Simulation summary

When the cesium zinc silicide Cs2ZnSi (Cmcm, no. 63) is calculated with HSE, the longest Cs–neighbour distance in the first coordination sphere is 4.456 Å. We ran HSE on Cs2UO4 (Cmmm) (+2% uniaxial strain along [100]) and found that its longest Cs–neighbour distance in the first coordination sphere is 3.108 Å and its mean strain normal to the load axis is -0.576 %. When cesium lead iodide (Cmcm, no. 63) (+0.8% biaxial strain in the (001) plane) is calculated with r²SCAN, the longest Cs–neighbour distance in the first coordination sphere is 4.053 Å and the (001) out-of-plane strain is -0.565 %. We ran HSE on CsB3S5 (P1) (-1.5% uniaxial strain along [100]) and found that its longest Cs–neighbour distance in the first coordination sphere is 4.502 Å and its mean strain normal to the load axis is 0.433 %.